Calculated properties

| crystal | space group | system | method | result |
|---|---|---|---|---|
| β-WB | Cmcm | (111) surface, ending in B over W | r²SCAN | mean tensile surface stress (τ_11 + τ_22)/2 6.1 N/m |
| monoclinic Zn2Sn2As3P | C2, #5 | iron dopant on a tin site, at the defect's most favorable μ limit | r2SCAN+rVV10 with HSE06 band edges | charge-state 0 formation energy (E_F at the VB maximum) 1.93 eV; charge-state -1 formation energy (E_F at the VB maximum) 2.09 eV; charge-state -2 formation energy (E_F at the VB maximum) 3.08 eV; charge-state -3 formation energy (E_F at the VB maximum) 4.91 eV |